Computed values

Q: What does r2SCAN give for the (321) surface plane of Th (space group Im-3m, No. 229)?
A: The surface formation energy is 1.03 J m-2.

Q: What does r2SCAN give for LaNiIn (space group C2/m, No. 12)?
A: The enthalpy of formation is -0.54 eV per atom.

Q: What does r2SCAN give for SmTmBC2 (space group I4mm, No. 107)?
A: The ρ is 8.04 g/cm³, the energy relative to competing phases is 33 meV per atom and the D(EF) is 0.42 per eV per atom.

Task: estimate the PBE result for SrRu2As2 (space group I4/mmm, No. 139).
Answer: volume per atom 20.1 A^3/atom

Task: estimate the r2SCAN result for Ir3S8 (space group R-3, No. 148).
Answer: ρ 7.53 g/cm³, energy relative to competing phases -13 meV per atom and cohesive energy (E_coh) 4.53 eV per atom

Q: What does r2SCAN give for Y2NiIr (space group Fm-3m)?
A: The ρ is 9.09 g/cm³, the energy relative to competing phases is 39 meV per atom, the cohesive energy (E_coh) is 5.64 eV per atom and the D(EF) is 0.53 per eV per atom.

Task: estimate the PBEsol result for AgBe71 (space group P-62m, No. 189).
Answer: ρ 2.15 g/cm³ and D(EF) 0.08 per eV per atom

Task: estimate the HSE06 result for K3ScBr6 (space group P21/c, No. 14).
Answer: theoretical energy gap 4.81 eV

Task: estimate the r2SCAN result for FeSi53 (space group F-43m, No. 216).
Answer: largest local moment 2.90 μB, magnetic polarization J 0.00 T, absolute spin polarisation at the Fermi level 0.0 % and E(lowest non-FM order) − E(FM) -38 meV per magnetic atom

Q: What does r2SCAN give for LuCu2InO4 (space group R-3m)?
A: The ρ is 7.09 g/cm³, the energy relative to competing phases is 31 meV per atom and the cohesive energy (E_coh) is 5.18 eV per atom.

Q: What does G₀W₀@r2SCAN give for CdBr2 (space group P-3m1, No. 164)?
A: The theoretical fundamental band gap from G₀W₀ is 4.87 eV.
In experiments on CdBr2 (R-3m), the band gap is 4.5 eV.

Task: estimate the r2SCAN result for γ-Zn3(PO4)2 (space group P21/c, No. 14).
Answer: shallow-donor binding energy in the hydrogenic effective-mass approximation 108.53 meV, orbit radius of a donor electron in the hydrogenic model 7.4 angstrom and static permittivity εs in the screened Coulomb potential of a point charge 9.7

Task: estimate the r2SCAN+rVV10 result for the (211) surface plane of LiZrGa2 (space group P4/mmm, No. 123).
Answer: WF 3.74 eV

Task: estimate the r2SCAN+rVV10 result for RhSbS (space group Pmn21, No. 31).
Answer: ρ 7.45 g/cm³ and cohesive energy (E_coh) 4.56 eV per atom
Experimentally, RhSbS (pyrite type, P213) has a density of 7.79 g/cm³ (298 K, ordered, X-ray density).

Task: estimate the r2SCAN result for the (11-20) surface plane of YWN3 (space group R3c, No. 161).
Answer: E_vac − E_VBM 5.76 eV

Q: What does r2SCAN with spin-orbit coupling give for CdAl2Te4 (space group I-42m, No. 121)?
A: The overall weight of one spin axis in the CB-edge spin texture with the r2SCAN meta-GGA is 50 % and the valence-band-edge valley splitting calculated with r²SCAN is 0.000 meV.